gallium nitride, calcium–phosphorus complex (CaGa–PN), charge 0, spin 1/2, about C3v symmetry, nucleus: P with 3 Ga at 2.23 Å and 1 Ca at 2.61 Å, part of the defect and with the most spin; r2SCAN on HSE06 geometries; Voronoi spin population of the atom 0.590 electrons
third transition state in the aqueous cleavage of the Si-O bond of SiF-O at a corner of the prism Si6O9, on the edge between its two triangles, whose other corners bear H (a cluster model of SiO2) by water, 3 further explicit waters, in pure water, associative path; at this point: 2 H transfers; B3LYP-D4/C-PCM; d(Si–O) for the bond to the leaving group 1.945 Å; abs(ν_imag) 246 cm⁻¹
a-Ga-Zn-O (cation ratio Ga:Zn = 2:1), Zn atom (bonded to 3 O and 2 H; to 4 O without the defect; 1.73 Å from the defect) at an O vacancy holding two H (charge 0; as two H on metals; the missing O was bonded to 2 Ga and 1 Zn; nearest metals Ga at 1.7 Å, Zn at 1.8 Å, Ga at 2.1 Å, Ga at 3.0 Å and Ga at 3.3 Å); r2SCAN (remark: such values missed their lab check; a learned potential made the glass); ⁶⁷Zn quadrupolar coupling constant C_Q 20.0 MHz; asymmetry parameter η of the electric field gradient tensor 0.71
NH3-assisted H2O2 oxidation of the Si-Si bond of the Si model cluster SiH2F-SiH3 in aqueous solution, 3 further explicit waters, etchant at 1 mol/L, its parts already together, multistep oxidation; LC-ωPBE-D3(BJ)/SMD//B3LYP-D4 (remark: this method missed its lab check; the change with temperature is unreliable); log10 of the per-bond transition state theory rate in s⁻¹ at 80 °C with 1 M preformed etchant complex 3.7
a-In-Zn-O (cation ratio In:Zn = 2:1), Zn atom (bonded to 4 O and 1 H; to 4 O without the defect; 2.19 Å from the defect) at interstitial H (charge -1; as H on metal; nearest metals In at 1.8 Å, Zn at 2.2 Å, Zn at 2.5 Å, In at 2.7 Å and In at 3.0 Å); HSE06 on r2SCAN geometries (remark: such values missed their lab check; a learned potential made the glass; usually not the lowest form at this charge; includes a lasting rearrangement of the glass); ⁶⁷Zn quadrupolar coupling constant C_Q -21.1 MHz
the reactant complex of the gas-phase protolysis WOF4 + H2O2 → WO(OOH)F3 + HF, singlet; ωB97M-V//ωB97X-D3(BJ) (remark: not checked against measurements); enthalpy at 298 K with respect to the infinitely separated reactants -68.6 kJ mol⁻¹
NO adsorbed on bare rutile SnO2(110), coverage 0.78 per nm², intact; r2SCAN+rVV10 (remark: not checked against measurements; a self-trapped state could be lower; the gap nearly closes, so it's sensitive to the cell and method; depends on the slab's thickness); adsorption energy (negative if bound) -0.59 eV
hydrogenated amorphous silicon, with 10% H (modelled as H12Si108), one Kr atom, at one cell's lowest site, centred 2.48 Å from the nearest atom of the undisturbed glass, closest contact Kr to H 2.69 Å, at rest; r2SCAN+rVV10 (remark: a learned potential made the glass); Kr Bader charge -0.02 e; Δr_max of the host atoms 0.24 Å; glass strain energy 0.07 eV
InGaZnO4 in the amorphous state, reaction In-O + HBr → In-Br + H-O of one molecule with one In-O bond, at one 2.19 Å bond picked as typical, with the attacked In bonded to 6 O, and the leaving O to 4 In at angles of 108°, 112° and 139° to the bond; rev-vdW-DF2 on r2SCAN+rVV10 geometries (remark: the same calculation in r2SCAN+rVV10 missed its lab check on reaction energies; a learned potential made the glass; other bonds change too; the search is unsure in glasses with a metal; the molecule falls apart with no barrier; the attacked bond doesn't fully break); Δ_rE relative to the infinitely separated molecule and glass, negative if exoergic 2.27 eV
β-ZrF4(100) + 1 ZrF4 unit, reaction Zr* + 4 F* + DME(g) → ZrF4(DME)(g) (DME = 1,2-dimethoxyethane) at the added Zr atom (originally bonded to 6 F), 1.54 nm² cell; r2SCAN+rVV10 (remark: not checked against measurements); overall reaction energy, normalised to the number of atoms removed 0.60 eV
bare CoSi2(111), ending in a Si-Co-Si trilayer, Cl atom (in Cl2Ga; bonded to Ga) of reacted GaCl3 (split into Cl2Ga (on Co and Si) and Cl (on Co and Si)), coverage 0.91 per nm²; RPBE ΔSCF on r2SCAN+rVV10 geometries (remark: its lab check passed, but had no case like this; other products may be lower); binding energy of the Cl 2p3/2 photoemission line (zero at the Fermi level, calibrated using one measured line) 198.69 eV
In_3 cluster on the clean RuAl(110) surface, lowest form found, unreacted with the surface; RPBE (remark: the same calculation in r2SCAN+rVV10 missed its lab check); island binding energy per atom with respect to well-separated adatoms (> 0 if bound) -0.01 eV; E_(N−1) + E_1 − E_N (adsorbed clusters and isolated adatom) -0.02 eV; energy released per atom on forming the adsorbed cluster from free gas-phase atoms (positive if exothermic) 2.70 eV